DFT results

* Al$_4$Se$_3$Po$_2$ (space group No. 12): PBEsol E$_{form}$ -0.40 eV/atom
* Ti8CuRuRh2 (space group I4/mmm): SOGGA11 E$_{form}$ -0.46 eV/atom
* Gd$_3$CoSn (space group No. 221): mBEEF E$_{form}$ -0.35 eV/atom
* Sb$_2$Se (space group No. 129): SCAN+rVV10 E$_{form}$ 0.14 eV/atom
* TiTaNb$_2$ (space group No. 216): PBEsol E$_{form}$ 0.04 eV/atom
* CoPt$_3$ (space group No. 139): PBEsol E$_{form}$ -0.04 eV/atom
* Cu$_2$PbSeTe$_2$ (space group No. 36): PET-OMat-S (machine-learned potential) E$_{form}$ -0.15 eV/atom
* Y3LiNiCuAl3 (space group P-6): HSE06 (remark: doubtful: it includes the strain energy of another functional's geometry) E$_{form}$ -0.45 eV/atom
* Nb8NiRu3 (space group C2/m): PBEsol (remark: doubtful: it relaxed to a cell whose proportions differ from the given one's by over 8%) E$_{form}$ -0.10 eV/atom
* WNi$_2$Cu (space group No. 123): PBEsol E$_{form}$ -0.01 eV/atom
* ordered Ga$_2$Se$_{2.5}$S$_{0.5}$ (space group No. 8): MACE-MPA-0+D3(BJ) (machine-learned potential) E$_{form}$ -0.57 eV/atom
* Ga2Al2As3Sb (space group R3m): r2SCAN E$_{form}$ -0.45 eV/atom